Calculated properties

| compound | space group | theory | result |
|---|---|---|---|
| ZrO2 | Pnma, orthorhombic | TASK | median energy of the optical transitions 10.05 eV |
| Cs2Ga2As2O | C2/m | HISS+SOC | mean electron effective mass 0.29 m_e |